| crystal | space group | system | method | remark | result |
|---|---|---|---|---|---|
| Y at the Σ13 (431)[-111] symmetric tilt grain boundary in bcc Mo | - | one solute atom per 1.01 nm² | GGA-PBEsol | the same calculation in r2SCAN missed its lab check | lowest segregation energy, referenced to a substitutional site in bulk Mo (negative values favour segregation) -1.54 eV |
| wurtzite AlN | P63mc | Sc on Al's site next to interstitial N, charge -1, Cs symmetry | RPBE at r2SCAN's lattice | - | nitrogen–nitrogen bond distance in the defect centre 1.491 Å |
| corundum (Al$_2$O$_3$) | - | Va$_\text{Al}$–Y$_\text{Al}$ pair, charge 0, spin 1/2, about C1 symmetry, nucleus: Al with 6 O at 1.86 to 1.94 Å, 1.89 Å from the atom with the most spin | HSE06 | a lower, rearranged state exists | ²⁷Al C$_Q$ -3.69 MHz; EFG asymmetry (V$_{xx}$ − V$_{yy}$)/V$_{zz}$ 0.77; ∫(ρ↑ − ρ↓) dV over the atom's Voronoi cell -0.005 electrons; s contribution to the site's PAW-sphere spin magnetisation -0.002 electrons; site-projected net spin of p character (PAW sphere) -0.004 electrons; d-projected spin magnetization within the atom's PAW sphere -0.001 electrons |
| aqueous [Hf(H3SiO4)2(OH)4]²⁻ | - | octahedral, singlet, ligand bound by 2 O, protonated at O ×6; ligand, in any protonation state: silicate | B3LYP-D4/C-PCM with no outer waters | - | shortest Hf–O bond distance to the ligand 2.114 Å; d$_{max}$(Hf–O_L) 2.157 Å; shortest Hf–O(hydroxo) bond distance 2.061 Å; maximum Hf–OH bond distance 2.195 Å |
| amorphous In-Ga-Zn oxide (In:Ga:Zn = 1:3:2) | - | O atom (bonded to 2 Ga and 1 Zn; 3.45 Å from the defect) at an O vacancy holding one H (charge -1; as H on metal; the missing O was bonded to 2 Ga and 1 Zn; nearest metals Ga at 1.5 Å, Ga at 1.7 Å, Zn at 2.3 Å, Ga at 3.2 Å and Ga at 3.3 Å) | r²SCAN | not checked against measurements; a learned potential made the glass; metals trap two of the electrons, and in HSE06 such forms are almost never as stable as charge +1; without the cell's charged background, about 0.2 eV higher per unit of positive charge; with the core hole its sign may differ | O 1s binding energy shift without final-state effects, relative to the O average in the defect-free film -0.24 eV; defect-induced initial-state shift in the O 1s binding energy of the same atom 0.04 eV |
| BAs (F-43m) with 6.25% of the As atoms replaced by Se (2.3×10²¹ cm⁻³) | - | neutral dopants in a periodic supercell, undoped r2SCAN lattice parameters, without SOC | HSE06 on r2SCAN geometries | this method missed its lab check | Fermi level position above the VBM 2.198 eV; electron optical effective mass 0.396 m₀; bare plasma energy 2.82 eV |
| amorphous In-Zn oxide (In:Zn = 1:5) | - | O atom (bonded to 3 In and 1 Zn at 1.98 to 2.30 Å), defect-free, quenched sample 4 | r2SCAN with semicore states | such values missed their lab check; a learned potential made the glass | ¹⁷O quadrupolar coupling constant C_Q 3.31 MHz |
| a free-standing (112) film of 10 cation layers cut from tetragonal (P42/nmc) HfO2 | - | indexed on a 3.6 × 3.6 × 5.2 Å cell, bare | r2SCAN+rVV10 | not checked against measurements; it may have no barrier to the lower form; only metastable | specific surface energy (mean of both faces) 2.00 J/m^2; energy above the bulk monoclinic (P21/c) polymorph 581.8 meV per cation; E − E$_{min}$ (E$_{min}$: lowest energy found for this film) 64 meV per cation |